DFT results

| Crystal | Symmetry | Case | Method | Remark | Electron affinity [eV] | lab value |
|---|---|---|---|---|---|---|
| Bi2Te2Se | No. 166 | 2D form, 3L | DFT-LDA | - | 4.70 | - |
| anatase TiO2 | I41/amd | (110) surface, 6.7 Å film | HSEsol | - | 3.89 | TiO2 (anatase, I41/amd): electron affinity = 4.1 eV (conduction band minimum relative to vacuum) |
| Al2PAs(11-20) | No. 160 | slab thickness = 9.9 Å | HSE06 hybrid DFT | - | 4.47 | - |
| WSeTe | No. 186 | 2D form, number of layers: 1 | HSE06@PBE | doubtful | 3.51 | - |